Pb7S3Se4 (R3m) | optPBE-vdW (remark: doubtful: it includes the strain energy of another functional's geometry) | ΔH_f -0.62 eV/atom
InSnI2Br (Cm) | r²SCAN+SOC | ΔH_f -0.72 eV/atom
La2LiZnSi2 (P-6m2) | MS2 (remark: doubtful: it includes the strain energy of another functional's geometry) | ΔH_f -0.53 eV/atom
TaPt3 (Pm-3m) | LAK | ΔH_f -0.53 eV/atom
B6SbP5 (P31m) | RPA@r²SCAN | ΔH_f -0.33 eV/atom
LaAgMgIn4 (P4/mmm) | DFT (LDA) | ΔH_f -0.33 eV/atom
RbYIn2Br6 (R3) | SevenNet-0 (machine-learned potential) | ΔH_f -1.52 eV/atom
Ca2Rh3As (R-3m) | DFT-r2SCAN | ΔH_f -0.74 eV/atom
AgAuTe2 (P3m1) | DFT-HSE06 | ΔH_f 0.08 eV/atom
Ti2S3Se (C2/m) | r²SCAN+D3(BJ) | ΔH_f -1.52 eV/atom
Sc2TiRh3 (P4/mmm) | SCAN+rVV10 (remark: doubtful: it includes the strain energy of another functional's geometry) | ΔH_f -1.06 eV/atom
KTl2TaO4 (Cm) | DFT-r2SCAN | ΔH_f -2.01 eV/atom
TiRuSi (P-62m) | PET-OMat-S (machine-learned potential) | ΔH_f -0.83 eV/atom
W3TaN4 (Pm) | DFT-PBEsol | ΔH_f -0.35 eV/atom
NiAgIn4 (P4/mmm) | DFT-r2SCAN | ΔH_f -0.12 eV/atom
CaCu2Ga3 (P6/mmm) | DFT-r2SCAN | ΔH_f -0.35 eV/atom
Hf3Si (Pm-3m) | PET-OMat-S (machine-learned potential) | ΔH_f -0.28 eV/atom
In5N2As3 (Imm2) | DFT-HSE06 | ΔH_f -0.04 eV/atom
MgHg2ZnTe2S2 (Fmm2) | BEEF-vdW | ΔH_f -0.44 eV/atom
Li3LaAs2 (P-3m1) | DFT-r2SCAN | ΔH_f -1.19 eV/atom
Sn2Ge2SSe2Te (Pmm2) | DFT-PBEsol | ΔH_f -0.26 eV/atom
TaRu3Al2 (Cmmm) | DFT-PBEsol | ΔH_f -0.67 eV/atom
AgAl2B6 (P6/mmm) | DFT (LDA) (remark: doubtful: it includes the strain energy of another functional's geometry) | ΔH_f 0.21 eV/atom
MnPtO3 (R-3) | SCAN (remark: doubtful: it includes the strain energy of another functional's geometry) | ΔH_f -1.26 eV/atom
CsK2BiF6 (R3) | DFT-r2SCAN | ΔH_f -2.84 eV/atom
Pt2Cu3 (R-3m) | DFT-PBEsol | ΔH_f -0.11 eV/atom
TaRhPtZn (I-4m2) | BEEF-vdW | ΔH_f -0.57 eV/atom
AgCuIn2Bi2 (F222) | PET-MAD-S 1.6 (machine-learned potential) | ΔH_f 0.10 eV/atom
V3CuN (Pm-3m) | LAK | ΔH_f -0.46 eV/atom
LaPdP (P-6m2) | DFT-r2SCAN | ΔH_f -1.43 eV/atom
GeZr2O6 (Cm) | r²SCAN+D3(BJ) | ΔH_f -2.95 eV/atom
Zr5TiSn2 (I4/mmm) | r²SCAN+SOC | ΔH_f -0.37 eV/atom